Calculated properties

formula	case	method	remark	log10 k (k in s⁻¹) at 400 °C	log10 k (k in s⁻¹) at 600 °C	log10 k (k in s⁻¹) at 800 °C	log10 k (k in s⁻¹) at 1000 °C
otherwise uncovered silicon (001) surface with 2×1 periodicity	reaction GeH3* → GeH2* + H* (decomposition of an adsorbed fragment; the group's H moves to a surface Si atom that is bonded to its site, and its Ge atom bonds to a surface Si atom that is bonded to its site) at neighbouring atoms of two dimers in one row (Si-GeH3 and Si-H), 2.36 nm² cell	transition-state theory on r²SCAN+rVV10	this method missed its lab check on barriers; a state with two lone dangling bonds may have a lower, spin-polarized form; the path was followed in a higher electronic state	8.7	9.5	10.0	10.4